{"compound": "amorphous InGaZnO4", "system": "In atom (bonded to 6 O at 2.06 to 2.34 Å), defect-free, quenched sample 4", "method": "r2SCAN with semicore states", "remark": "such values missed their lab check, which had only other elements; a learned potential made the glass", "¹¹⁵In C_Q [MHz]": -290}
{"compound": "amorphous multicomponent oxide with In, Ga and Zn cations in a mole ratio of 2:1:1", "system": "In atom (bonded to 5 O at 2.05 to 2.48 Å), melt-quench model no. 4, without defects", "method": "LAK on r2SCAN geometries", "remark": "such values missed their lab check, which had only other elements; a learned potential made the glass", "¹¹⁵In C_Q [MHz]": -294}